Calculated properties

Crystal; Space group; System; Method; Result
Se4SnZr; -; free-standing 2D crystal, +1.6% biaxial strain in its plane; revPBE; density of states within about 0.2 eV of the Fermi level 0.191 states/eV per atom
tetragonal GeMgO2; P4mm; -; rev-vdW-DF2; volume 16 Å³/atom